Simulation summary

| compound | space group | case | functional | remark | surface energy [J/m²] |
|---|---|---|---|---|---|
| (110)-oriented intermetallic ScCoPtGa surface | F-43m, No. 216 | slab thickness = 4.3 Å | DFT (r2SCAN) | doubtful: it includes the strain energy of another functional's geometry | 1.50 |
| AgCuAl2Se4 (silver copper aluminum selenide) | I-42m, No. 121 | (100)-oriented surface, slab thickness = 11.2 Å | DFT (PBEsol) | - | 0.94 |
| (11-20)-oriented intermetallic FeCo3 surface | R-3m, No. 166 | slab thickness = 3.7 Å | DFT (PBEsol) | - | 2.84 |
| CaZn | R-3m | (11-20) surface, 8.7 Å film | DFT (PBEsol) | - | 0.82 |
| (010)-oriented intermetallic Sr6Zn5Al surface | Cmmm, No. 65 | slab thickness = 16.2 Å | OFR2 | doubtful: it includes the strain energy of another functional's geometry | 0.58 |
| (100)-oriented intermetallic LaPtPdGa2 surface | P4/nmm, No. 129 | slab thickness = 6.5 Å | mBEEF | doubtful: it includes the strain energy of another functional's geometry | 1.15 |
| (110)-oriented intermetallic MnCoPtGa surface | F-43m, No. 216 | slab thickness = 4.2 Å | DFT (PBEsol) | - | 1.89 |
| Pt4NiAg | P4/mmm | (101) surface, 8.0 Å film | DFT (r2SCAN) | - | 1.86 |
| (100)-oriented intermetallic FeCoNi3 surface | I4mm, No. 107 | slab thickness = 4.9 Å | DFT (PBEsol) | doubtful: the cells may differ in a second way, such as a distortion that only some of them made, so their differences needn't come from the stated change | 2.82 |
| K2RuCl4Br2 | I4/mmm | (100) surface, 10.4 Å film | DFT (r2SCAN) | - | 0.09 |
| Ti2Sn | Cmcm | (001) surface, 11.1 Å film | hybrid DFT (HSE06) | doubtful: it includes the strain energy of another functional's geometry | 1.75 |
| (100)-oriented intermetallic CaZnGa3 surface | I4mm, No. 107 | slab thickness = 8.3 Å | HSEsol | doubtful: it includes the strain energy of another functional's geometry | 0.99 |
| NiSe2 (nickel selenide) | I41/amd, No. 141 | (001)-oriented surface, slab thickness = 9.7 Å | DFT (PBEsol) | - | 0.48 |
| (100)-oriented intermetallic Ag7In3 surface | C2/m, No. 12 | slab thickness = 7.3 Å | WC | doubtful: it includes the strain energy of another functional's geometry | 1.06 |
| Hf5RhSb2 (hafnium rhodium antimonide) | I4/mcm, No. 140 | (101)-oriented surface, slab thickness = 7.3 Å | PET-MAD-S 1.6 (machine-learned potential) | - | 1.75 |
| Co3CuAl4 | P2/m | (110) surface, 4.6 Å film | MACE-MPA-0 (machine-learned potential) | - | 1.69 |
| Bi3AsS3 | P21/m | (010) surface, 6.2 Å film | r²SCAN+D3(BJ) | - | 0.72 |
| (11-20)-oriented intermetallic Ba2NiZn surface | R3m, No. 160 | slab thickness = 6.5 Å | DFT (r2SCAN) | - | 0.51 |
| V2MoAu | P4/mmm | (110) surface, 11.0 Å film | r²SCAN+D3(BJ)+SOC | - | 2.69 |
| Ag2SnTe3 (silver tin telluride) | Cmc21, No. 36 | (110)-oriented surface, slab thickness = 13.5 Å | DFT (r2SCAN) | - | 0.25 |
| VPt3 | P21/m | (100) surface, 9.4 Å film | MEAM (force field) | - | 2.25 |
| MgSc2Pt2 | P4/mbm | (100) surface, 7.5 Å film | TM | - | 1.78 |
| (001)-oriented α-Sr2VO4 surface | - | slab thickness = 18.9 Å | SevenNet-l3i5 (machine-learned potential) | - | 0.52 |
| (110)-oriented intermetallic Mg5Hf3 surface | P4/mmm, No. 123 | slab thickness = 8.8 Å | WC | doubtful: it includes the strain energy of another functional's geometry | 1.35 |